When SiHCl2 adsorbed on the Br-precovered (6.5 nm⁻²), Si-terminated (112) surface of tetragonal MoSi2 (cell cross-section 1.24 nm^2) is calculated with optB88-vdW//rev-vdW-DF2 (remark: the same calculation in rev-vdW-DF2 missed its lab check on clean surfaces; the surface itself rearranges; the layer rearranges into a higher form than its reference, and a lower one may exist; the layer has a lower arrangement that the search missed), the formation energy (against HCl(g), SiH4(g) and H2(g)) is -1.66 eV.

We ran RPBE//rev-vdW-DF2 on Hf(MeCp) adsorbed on Si-terminated HfSi(210) (axes b < c < a) (remark: the same calculation in rev-vdW-DF2 missed its lab check) and found that its formation energy (against Hf(s), CH4(g) and H2(g)) is 6.41 eV.

When H* on Si-terminated tetragonal WSi2(112) pre-covered with 4.8 CH nm⁻² (cell cross-section 1.24 nm^2) is calculated with optB88-vdW//rev-vdW-DF2 (remark: the same calculation in rev-vdW-DF2 missed its lab check on clean surfaces; the surface itself rearranges), the formation energy (against H2(g)) is -0.71 eV and the change in adsorption energy from the clean surface (positive if weaker) is -0.13 eV.

We ran r²SCAN+rVV10//rev-vdW-DF2 on adsorbed SiH2Cl on Si-terminated NbSi2(10-12) carrying 16.3 pre-adsorbed F per nm² (cell cross-section 1.53 nm^2) (remark: the same calculation in rev-vdW-DF2 missed its lab check on clean surfaces; the surface itself rearranges; the layer rearranges into a higher form than its reference, and a lower one may exist; the layer has a lower arrangement that the search missed; may include a further rebuilding of the surface) and found that its formation energy (against SiH4(g), HCl(g) and H2(g)) is 0.01 eV and its change in adsorption energy from the clean surface (positive if weaker) is 1.86 eV.

We ran HSE06 on substitutional Cl at the O site in low-density amorphous InGaZnO4 (ρ = 5.53 g/cm³) (½Cl2 and ½O2 reservoirs, electron chemical potential at the CBM, O site with Ga/Zn/In bonds of 1.85/1.93/2.14 Å in the defect-free cell) (remark: a learned potential made the glass; not checked against measurements; one site in one model; includes a lasting rearrangement of the glass) and found that its formation energy (charge +1) is 0.87 eV.

We ran r2SCAN on interstitial O near the interface of SiO2 on Si(111) (2.5 Å into the Si from interface 2, bonded to 2 Si at charge 0, Fermi level at the VBM of Si, against O2 molecules) (remark: one site in one model; not checked against measurements) and found that its formation energy (charge 0) is -3.00 eV.

When an interstitial O2 molecule in amorphous In-Zn oxide (In:Zn = 1:2) (mean over sites beside voids, Fermi level at the conduction band minimum, against O2 gas) is calculated with HSE06 (relaxed in HSE06) (remark: a learned potential made the glass; not checked against measurements, and a related check on crystals missed; without dispersion), the formation energy (charge 0) is 1.48 eV.

We ran r2SCAN on self-trapped holes (a peroxide at charge +2) in amorphous Ga-Zn oxide (Ga:Zn = 1:1) (within a few Å of an O site at EV, initially d(O–Ga) = 1.85 Å and d(O–Zn) = 1.92, 2.04 Å, EF = EC, vs. pristine film) (remark: a learned potential made the glass; not checked against measurements, and a related check on crystals missed; one site in one model) and found that its formation energy (charge +2) is 3.67 eV.

When atomic H adsorbed on Al/Rh-terminated RhAl(110) precovered with 11.9 H per nm² (1.01 nm² cell) is calculated with r²SCAN+rVV10//rev-vdW-DF2 (remark: the same calculation in rev-vdW-DF2 missed its lab check on clean surfaces), the formation energy (against H2(g)) is -0.24 eV and the change in adsorption energy from the clean surface (positive if weaker) is 0.36 eV.

When interstitial H near the interface of orthorhombic Hf0.5Zr0.5O2(100) on amorphous Al2O3 (3.6 Å into the amorphous Al2O3 from interface 1, bonded to 1 O at charge +1, bonded to 2 Al at charge -1, Fermi level at the VBM of orthorhombic Hf0.5Zr0.5O2, against H2 molecules) is calculated with HSE06 (remark: one site in one model; not checked against measurements), the formation energy (charge 0) is 2.53 eV and the formation energy (charge -1) is 4.98 eV.

We ran HISS on C_i near SiO2/4H-SiC on the polar (0001) and (0001̄) faces (model 3) (1.5 Å into the 4H-SiC from interface 1, the Si face, (0001), of 4H-SiC against SiO2, bonded to 2 C + 1 Si at charge +2, bonded to 1 C + 3 Si at charge -2, Fermi level at the VBM of 4H-SiC, against graphite) (remark: one site in one model; the defect moves or rebonds away from this site; its depth differs with its charge; not checked against measurements) and found that its formation energy (charge +1) is 3.08 eV.

We ran optB88-vdW//rev-vdW-DF2 on W(cyclo[CCHCHCHCHCH])* on W(110) (remark: the same calculation in rev-vdW-DF2 missed its lab check; an adsorbate's ring lies on the surface, and has nearly left its metal) and found that its formation energy (against W(s), CH4(g) and H2(g)) is 5.47 eV.

We ran optB88-vdW//rev-vdW-DF2 on atomic H on CO-precovered Ru(10-15) (8.9 CO/nm²) (cell cross-section 1.35 nm^2) (remark: the same calculation in rev-vdW-DF2 missed its lab check on clean surfaces; the search may have missed a lower arrangement of the layer) and found that its formation energy (against H2(g)) is -0.31 eV and its change in adsorption energy from the clean surface (positive if weaker) is 0.30 eV.

We ran r²SCAN+rVV10//rev-vdW-DF2 on hydrogen adatom on hydrogen-precovered iridium (211) (5.5 × 10¹⁴ preadsorbed atoms/cm²) (cell cross-section 1.09 nm^2) (remark: the same calculation in rev-vdW-DF2 missed its lab check on clean surfaces) and found that its formation energy (against H2(g)) is -0.58 eV and its change in adsorption energy from the clean surface (positive if weaker) is 0.33 eV.

When SiH3SiHSiH3 adsorbate on Co/Si-terminated CoSi(100) with a preadsorbed iPr-dad density of 0.6 nm⁻² (1.56 nm² cell, iPr-dad: 1,4-diisopropyl-1,4-diazabutadiene) is calculated with rev-vdW-DF2 (remark: this method missed its lab check on clean surfaces), the formation energy (against SiH4(g) and H2(g)) is -3.62 eV.

When N(CH3)2 adsorbed on Al-terminated D023-ZrAl3(110) is calculated with r²SCAN+rVV10//rev-vdW-DF2 (remark: the same calculation in rev-vdW-DF2 missed its lab check), the formation energy (against CH4(g), NH3(g) and H2(g)) is 0.42 eV.

When a near-interface Si vacancy in Si2N2O/Si(001) (0.9 Å into the Si from interface 2, at a site bonded to 1 N + 1 O + 2 Si, Fermi level at the VBM of Si, against Si) is calculated with HISS (remark: one site in one model; its rebonding leaves an atom further out short of a bond; not checked against measurements), the formation energy (charge +2) is 2.68 eV.

When interstitial O near the interface of amorphous Al2O3 on amorphous SiO2 (5.5 Å into the amorphous Al2O3 from interface 2, bonded to 1 O at charge +2, bonded to 2 Al at charge -2, Fermi level at the VBM of amorphous Al2O3, against O2 molecules) is calculated with HSE06 (remark: one site in one model; not converged with the cell's size; an unsure charge correction; not checked against measurements), the formation energy (charge +2) is -1.70 eV.

When the SiHCl2 adsorbate on the NiSi(111) slab with mixed Ni–Si termination and a pre-existing adlayer of 1.7 CH2CHCH2 units per nm² (cell cross-section 1.16 nm^2) is calculated with rev-vdW-DF2 (remark: this method missed its lab check on clean surfaces), the formation energy (against HCl(g), SiH4(g) and H2(g)) is -2.71 eV and the change in adsorption energy from the clean surface (positive if weaker) is -0.06 eV.

We ran optB88-vdW//rev-vdW-DF2 on adsorbed TaF on Al-terminated Al3Ta(110) carrying 9.3 pre-adsorbed C per nm² (cell cross-section 1.4 nm^2) (remark: the same calculation in rev-vdW-DF2 missed its lab check on clean surfaces; the surface itself rearranges; the layer rearranges into a lower form than its reference; an adsorbed state may be short-lived; the layer has a lower arrangement that the search missed; the search may have missed a lower arrangement of the layer; may include a further rebuilding of the surface) and found that its formation energy (against Ta(s), HF(g) and H2(g)) is -2.47 eV and its change in adsorption energy from the clean surface (positive if weaker) is -2.20 eV.

When Me-amd adsorbed on Co(0001) (Me-amd: N,N'-dimethylacetamidinate) is calculated with rev-vdW-DF2 (remark: this method missed its lab check), the formation energy (against CH4(g), NH3(g) and H2(g)) is 3.15 eV.

We ran r2SCAN on a Ga vacancy near the interface of Al2SiO5 on GaN(0001) (1.5 Å into the GaN from interface 2, the N face, (000-1), of GaN against Al2SiO5, at a site bonded to 4 N, Fermi level at the VBM of GaN, against α-Ga) (remark: one site in one model; not converged with the cell's size; not checked against measurements) and found that its formation energy (charge -3) is 11.76 eV.

When interstitial O near the interface of amorphous Al2O3 on bixbyite In2O3(001) (5.0 Å into the amorphous Al2O3 from interface 1, bonded to 2 Al + 1 O at charge 0, bonded to 3 Al at charge -2, Fermi level at the VBM of bixbyite In2O3, against O2 molecules) is calculated with r2SCAN (remark: one site in one model; not checked against measurements), the formation energy (charge 0) is 0.93 eV.

When C2 on Al/Co-terminated CoAl(110) with 3.3 preadsorbed I atoms/nm² (cell cross-section 0.91 nm^2) is calculated with optB88-vdW//rev-vdW-DF2 (remark: the same calculation in rev-vdW-DF2 missed its lab check on clean surfaces), the formation energy (against CH4(g) and H2(g)) is 3.30 eV.

When fluorine substituting for oxygen in amorphous gallium zinc oxide with Ga:Zn = 1:2 (in place of an O atom that was bonded to Ga at 1.89 and 1.95 Å and Zn at 2.09 and 2.15 Å, Fermi level at the bottom of the conduction band, with 1/2 F2 and 1/2 O2 as references) is calculated with HSE06 (remark: a learned potential made the glass; not checked against measurements; one site in one model; may include the glass's own relaxation), the formation energy (charge +1) is -0.36 eV and the formation energy (charge -1) is -0.05 eV.

When atomic Cu adsorbed on Al-terminated θ-CuAl2(001) precovered with 19.2 H per nm² (1.46 nm² cell) is calculated with rev-vdW-DF2 (remark: this method missed its lab check on clean surfaces), the formation energy (against Cu(s)) is -0.20 eV.

When interstitial O near the interface of Al2O3 on Ge(001) (0.6 Å into the Ge from interface 2, the lower (001) face of Ge against Al2O3, bonded to 2 Ge at charge 0, bonded to 1 Al + 2 Ge at charge -2, Fermi level at the VBM of Ge, against O2 molecules) is calculated with HSE06 (remark: one site in one model; not converged with the cell's size; not checked against measurements), the formation energy (charge 0) is -2.21 eV.

When atomic Si adsorbed on Si-terminated Mo3Si(110) precovered with 11.8 O per nm² (1.35 nm² cell) is calculated with r²SCAN+rVV10//rev-vdW-DF2 (remark: the same calculation in rev-vdW-DF2 missed its lab check on clean surfaces; the surface itself rearranges; the layer rearranges into a higher form than its reference, and a lower one may exist; the layer has a lower arrangement that the search missed), the formation energy (against SiH4(g) and H2(g)) is -0.03 eV and the change in adsorption energy from the clean surface (positive if weaker) is 0.48 eV.

We ran HSE06 on indium substituting for hafnium near the interface of amorphous HfO2 on amorphous InGa3Zn2O8 (site 5.7 Å deep on the a-HfO2 side of interface 2, coordinated by 7 O, EF = E_VBM(a-InGa3Zn2O8), μ_In from tetragonal In and μ_Hf from hcp Hf) (remark: one site in one model; a hybrid's energy for a metal is a doubtful reference; not checked against measurements) and found that its formation energy (charge 0) is 8.23 eV.

We ran optB88-vdW//rev-vdW-DF2 on Al(acac) adsorbed on Al/Cu-terminated η2-CuAl(001) (axes b < c < a) (acac: acetylacetonate) (remark: the same calculation in rev-vdW-DF2 missed its lab check) and found that its formation energy (against Al(s), CH4(g), H2O(g) and H2(g)) is 2.12 eV.

We ran RPBE//rev-vdW-DF2 on SiH3SiH2SiH2 adsorbed on CsCl-type RuSi(110), Ru/Si termination, O precoverage 12.3 nm⁻² (cell cross-section 0.97 nm^2) (remark: the same calculation in rev-vdW-DF2 missed its lab check on clean surfaces; the surface itself rearranges; the layer rearranges into a lower form than its reference; the search may have missed a lower arrangement of the layer; may include a further rebuilding of the surface) and found that its formation energy (against SiH4(g) and H2(g)) is 0.89 eV.

We ran RPBE//rev-vdW-DF2 on CH3O adsorbed on Rh(211) with an Cl precoverage of 5.6 nm⁻² (cell cross-section 1.07 nm^2) (remark: the same calculation in rev-vdW-DF2 missed its lab check on clean surfaces) and found that its formation energy (against CH4(g), H2O(g) and H2(g)) is 1.95 eV and its change in adsorption energy from the clean surface (positive if weaker) is 0.84 eV.